Within r2SCAN meta-GGA, Ba<sub>4</sub>LaTiNb<sub>3</sub>O<sub>15</sub> (P3m1, No. 156) is found to have an electrons per atom (filled shells, Ba 5p) of 5.9, a band centre from the valence band top (filled shells, Ba 5p) of -10.21 eV, an electrons per atom (filled shells, La 5d) of 1.1, a band centre from the valence band top (filled shells, La 5d) of -2.57 eV, an electrons per atom (filled shells, La 4f) of 0.2 and a band centre from the valence band top (filled shells, La 4f) of -1.55 eV.
Pd14ZnAs (Amm2) was studied in r2SCAN meta-GGA, where its electrons per atom (filled shells, As 4p) equals 3.3 and its band centre from the Fermi level (filled shells, As 4p) equals -5.10 eV.
C<sub>22</sub>H<sub>16</sub>Cl<sub>2</sub>CuN<sub>8</sub>O<sub>8</sub> (P-1, No. 2) was studied in r2SCAN+rVV10, where its electrons per atom (filled shells, Cu 3d) equals 9.3, its band centre from the valence band top (filled shells, Cu 3d) equals -2.12 eV, its electrons per atom (filled shells, C 2p) equals 2.7, its band centre from the valence band top (filled shells, C 2p) equals -5.32 eV, its electrons per atom (filled shells, O 2p) equals 4.7 and its band centre from the valence band top (filled shells, O 2p) equals -3.49 eV.
Within r2SCAN+rVV10, Hg₂UF₆ (mercury uranium fluoride) (P3̄1m, no. 162) is found to have an electrons per atom (filled shells, Hg 5d) of 10, a band centre from the Fermi level (filled shells, Hg 5d) of -5.90 eV, an electrons per atom (filled shells, U 6d) of 1.3, a band centre from the Fermi level (filled shells, U 6d) of -5.36 eV, an electrons per atom (filled shells, U 5f) of 2.4 and a band centre from the Fermi level (filled shells, U 5f) of -2.59 eV.
Within r2SCAN meta-GGA, Y3MgRuIr2Zn2 (Amm2) is found to have an electrons per atom (filled shells, Zn 3d) of 9.9 and a band centre from the Fermi level (filled shells, Zn 3d) of -7.15 eV.
C<sub>15</sub>H<sub>10</sub>N<sub>2</sub>S (P-1, No. 2) was studied in r2SCAN+rVV10, where its electrons per atom (filled shells, S 3p) equals 3.8 and its band centre from the valence band top (filled shells, S 3p) equals -4.23 eV.
SrLa<sub>2</sub>Pd<sub>4</sub>As<sub>4</sub> (Pmmm, No. 47) was studied in r2SCAN meta-GGA, where its electrons per atom (filled shells, La 5d) equals 2.0, its band centre from the Fermi level (filled shells, La 5d) equals -2.94 eV, its electrons per atom (filled shells, La 4f) equals 0.2, its band centre from the Fermi level (filled shells, La 4f) equals -2.17 eV, its electrons per atom (filled shells, Pd 4d) equals 9.2 and its band centre from the Fermi level (filled shells, Pd 4d) equals -3.51 eV.
Y3Zr2Zn3 (Immm) was studied in r2SCAN meta-GGA, where its electrons per atom (filled shells, Y 4d) equals 2.5, its band centre from the Fermi level (filled shells, Y 4d) equals -1.69 eV, its electrons per atom (filled shells, Zr 4d) equals 3.2, its band centre from the Fermi level (filled shells, Zr 4d) equals -1.36 eV, its electrons per atom (filled shells, Zn 3d) equals 9.9 and its band centre from the Fermi level (filled shells, Zn 3d) equals -7.25 eV.
C<sub>14</sub>H<sub>18</sub>Ag<sub>2</sub>I<sub>4</sub>N<sub>2</sub> (P-1, No. 2) was studied in r2SCAN+rVV10, where its electrons per atom (filled shells, Ag 4d) equals 10, its band centre from the valence band top (filled shells, Ag 4d) equals -2.52 eV, its electrons per atom (filled shells, C 2p) equals 2.7, its band centre from the valence band top (filled shells, C 2p) equals -6.01 eV, its electrons per atom (filled shells, N 2p) equals 2.5 and its band centre from the valence band top (filled shells, N 2p) equals -6.89 eV.
Within r2SCAN meta-GGA, GdSiO (R-3m, No. 166) is found to have an electrons per atom (filled shells, O 2p) of 4.8 and a band centre from the valence band top (filled shells, O 2p) of -4.94 eV.
CaNi<sub>2</sub>AsN (Cmcm, No. 63) was studied in r2SCAN meta-GGA, where its electrons per atom (filled shells, Ni 3d) equals 8.7, its band centre from the Fermi level (filled shells, Ni 3d) equals -2.55 eV, its electrons per atom (filled shells, As 4s) equals 1.7, its band centre from the Fermi level (filled shells, As 4s) equals -12.33 eV, its electrons per atom (filled shells, As 4p) equals 4.0 and its band centre from the Fermi level (filled shells, As 4p) equals -4.55 eV.
Within r2SCAN+rVV10, KYGeCl<sub>6</sub> (P-31c, No. 163) is found to have an electrons per atom (filled shells, K 3p) of 6.0, a band centre from the valence band top (filled shells, K 3p) of -11.98 eV, an electrons per atom (filled shells, Y 4d) of 1.6, an electrons per atom (filled shells, Ge 4s) of 2.0, a band centre from the valence band top (filled shells, Ge 4s) of -5.23 eV and an electrons per atom (filled shells, Ge 4p) of 1.4.